| Crystal | Space group | Theory | Result |
|---|---|---|---|
| Sc<sub>2</sub>IrPt | Fm-3m, no. 225 | PBE | magnetic moment 0.0 μB per atom |
| AgBS<sub>3</sub> | P2<sub>1</sub>/c, no. 14 | r2SCAN | formation energy -0.3 eV per atom |